* interstitial F in a stack of orthorhombic Hf0.5Zr0.5O2 between TiN(111) electrodes with 5.6 more O per nm², 7.9 Å from the electrode's outer plane at interface 1, in the orthorhombic Hf0.5Zr0.5O2, 6.3×10¹³ per cm²: DFT-r2SCAN (remark: one site in one model) change in the electrode's Bader electron count caused by the defect -0.36, net Bader charge of the F atom -0.80 e, F–Hf bond length, the shortest bond of the F atom 2.17 Å
* TaN(001)/m-HfO2(001)/TaN(001) stack with an interstitial H, interface #1, 1.8 Å from the electrode's outermost atomic layer, 7.5×10¹³/cm²: DFT-PBEsol (remark: one site in one model) change in the electrode's Bader electron count caused by the defect -0.11, net Bader charge of the H atom -0.58 e
* H in place of O in a stack of (001) monoclinic HfO2 between (111) TiN electrodes, site coordinated to 2 Hf and 1 Ti, 2.0 Å from the electrode's surface plane at interface 1, 6.3×10¹³ cm⁻²: LAK (remark: one site in one model) change in the electrode's Bader electron count caused by the defect 0.00, net Bader charge of the H atom -0.75 e
* chlorine on oxygen's site in a stack of monoclinic HfO2(001) sandwiched between Ti3AlC(001) electrodes, site coordinated to 2 Hf and 1 Ti, 2.2 Å from the electrode's surface plane at interface 1, 7.5×10¹³ cm⁻²: LAK (remark: one site in one model; the defect moves or rebonds away from this site) change in the electrode's Bader electron count caused by the defect 0.07, net Bader charge of the Cl atom -0.94 e
* Cl substituting for O in a W(110)/monoclinic HfO2(010)/W(110) stack, site coordinated to 1 Hf and 2 W, 1.9 Å from the electrode's surface plane at interface 1, 9.4×10¹³ cm⁻²: DFT-r2SCAN (remark: one site in one model; includes another atom's leaving its site) change in the electrode's Bader electron count caused by the defect 0.28, Cl–W bond length, the shortest bond of the Cl atom 2.49 Å, net Bader charge of the Cl atom -0.79 e
* Si_Al substitution in the W(110)/amorphous Al2O3/W(110) sandwich containing 6.2 extra O per nm², distance to the outermost electrode plane 3.1 Å, interface 1, in am-Al2O3, coordination 4 O, sheet density 8.8×10¹³ cm⁻²: DFT-HSE06 (remark: one site in one model; unstable Bader basins) change in the electrode's Bader electron count caused by the defect 0.47, net Bader charge of the Si atom 3.31 e
* interstitial O in a stack of amorphous Al2O3 sandwiched between TaN(001) electrodes, interface #1, 1.9 Å from the electrode's outermost atomic layer, 8.0×10¹³/cm²: DFT-PBEsol (remark: one site in one model) change in the electrode's Bader electron count caused by the defect -1.14, net Bader charge of the O atom -1.51 e
* interstitial-type O defect in an electrode/dielectric/electrode stack of Pt(111) and amorphous HfO2, interface #2, 1.9 Å from the electrode's outermost atomic layer, 9.9×10¹³/cm²: DFT-r2SCAN (remark: one site in one model) change in the electrode's Bader electron count caused by the defect -0.83, O–Hf bond length, the shortest bond of the O atom 2.03 Å, net Bader charge of the O atom -1.14 e
* Ru on Hf's site in a stack of amorphous HfO2 between Ru(0001) electrodes, 2.1 Å from the electrode's outer plane at interface 1, at a site bonded to 5 O + 3 Ru, 10.5×10¹³ per cm²: DFT-HSE06 (remark: one site in one model; includes another atom's leaving its site; includes a false magnetism of the electrode) change in the electrode's Bader electron count caused by the defect -1.12, net Bader charge of the Ru atom 0.78 e
* O vacancy in an Mo(110)/monoclinic HfO2(010)/Mo(110) stack, interface #1, 4.4 Å from the electrode's outermost atomic layer, in the monoclinic phase of HfO2, CN = 3 (Hf), 9.4×10¹³/cm²: LAK (remark: one site in one model) change in the electrode's Bader electron count caused by the defect 0.28
* interstitial-type O defect in an electrode/dielectric/electrode stack of Mo(110) and amorphous Al2O3, 8.8 Å from the electrode surface plane at interface 1, inside amorphous Al2O3, 8.9×10¹³ cm⁻²: LAK (remark: one site in one model; includes another atom's leaving its site; unstable Bader basins) change in the electrode's Bader electron count caused by the defect -0.81, net Bader charge of the O atom -1.73 e
* Ru on Al's site in a stack of amorphous Al2O3 between Ru(0001) electrodes, site coordinated to 3 O and 2 Ru, 2.0 Å from the electrode's surface plane at interface 1, 10.5×10¹³ cm⁻²: LAK (remark: one site in one model) change in the electrode's Bader electron count caused by the defect -0.81, net Bader charge of the Ru atom 0.76 e
* an O vacancy in a stack of amorphous SiO2 between W(110) electrodes with 1.8 more O per nm², 1.7 Å from the electrode's outer plane at interface 2, at a site bonded to 1 Si + 2 W, 8.8×10¹³ per cm²: LAK (remark: one site in one model) change in the electrode's Bader electron count caused by the defect 0.46
* substitutional La_Al in the a-Al2O3-based stack between TiN(001) electrodes, O excess 5.2 nm⁻², 3.6 Å from the electrode's outer plane at interface 1, in the amorphous Al2O3, at a site bonded to 1 N + 5 O, 8.6×10¹³ per cm²: LAK (remark: one site in one model; the defect moves or rebonds away from this site) change in the electrode's Bader electron count caused by the defect -0.16, net Bader charge of the La atom 2.24 e
* O_i in a TiN(001)/a-ZrO2/TiN(001) stack with 5.2 extra O atoms/nm², interface #1, 1.9 Å from the electrode's outermost atomic layer, 8.6×10¹³/cm²: LAK (remark: one site in one model) change in the electrode's Bader electron count caused by the defect -0.94, net Bader charge of the O atom -1.24 e
* TaC(001)/m-HfO2(001)/TaC(001) stack with an interstitial H, interface #1, 1.9 Å from the electrode's outermost atomic layer, 7.5×10¹³/cm²: DFT-HSE06 (remark: one site in one model) change in the electrode's Bader electron count caused by the defect -0.46, net Bader charge of the H atom -0.57 e
* C_O in an amorphous-SiO2 stack between Mo(110) electrodes carrying 1.8×10¹⁴ additional O per cm², site coordinated to 2 Mo and 1 Si, 1.4 Å from the electrode's surface plane at interface 1, 8.9×10¹³ cm⁻²: DFT-HSE06 (remark: one site in one model) change in the electrode's Bader electron count caused by the defect -0.38, net Bader charge of the C atom -1.83 e